Simulation summary

ordered Sn0.5Ge0.5S0.75Se1.25 [Pm], freestanding sheet, 3 layers / r2SCAN+rVV10 (remark: doubtful) / E_vac − E_CBM: 5.85 eV
BaTeSe2 [C2/c], (001) slab, 10.8 Å film / MGGAC / E_vac − E_CBM: 4.10 eV
ordered Hf0.6Ti0.4S2 [C2/m], freestanding sheet, 1 layer / HISS / E_vac − E_CBM: 5.38 eV
Cs2IrCl4Br2 [I4/mmm], (100) surface, 3.7 Å film / HSE12 (remark: doubtful: this k-mesh is coarse for a metal) / E_vac − E_CBM: 5.33 eV
Sr2OsH6 [Fm-3m], (110) surface, 5.3 Å film / DFT-HSE06 / E_vac − E_CBM: 1.51 eV
In2Te3 [R-3c], (0001) surface, 6.7 Å film / r2SCAN+D3(BJ) / E_vac − E_CBM: 4.91 eV
Cs5AgBr4 [I4/mmm], (110) surface, 7.2 Å film / DFT-HSE06 / E_vac − E_CBM: 1.18 eV
AgBi2O3F [P21/m], (010) slab, 5.3 Å film / DFT-PBEsol / E_vac − E_CBM: 3.33 eV